Simulation summary

Within DFT-r2SCAN, a (010) slab of monoclinic Sr2Bi2O2Te3 (C2/m, #12) (8.5 Å film) is found to have an ionization potential of 4.4 eV.